First-principles data

formula & symmetry & system & functional & remark & result \\
\hline
VPt$_2$S$_6$ & P$\bar{3}$m1 & - & HSEsol & - & largest atomic spin magnetic moment 1.260 μ_B \\
Pt4S & P-421c & - & GGA-PBEsol & doubtful: the cell is unstable against strain in DFT & elastic constant C$_{11}$ -27.22 GPa; elastic constant C$_{12}$ 514.5 GPa; elastic constant C$_{13}$ 215.7 GPa; elastic constant C$_{33}$ 244.4 GPa; elastic constant C$_{44}$ 19.20 GPa \\
ScGeBiTe4 & - & sheet, +3% biaxial strain in its plane & evGW0@r2SCAN & - & calculated smallest valence-to-conduction band gap at the same k-point 1.347 eV \\
FeIr$_2$Zn & R$\bar{3}$m & ++−− spin pattern & r²SCAN & doubtful & DOS near E$_F$ (about ±0.4 eV) 0.610 states/eV per atom; energy referenced to the calculation started from parallel spins 84.48 meV per Fe atom \\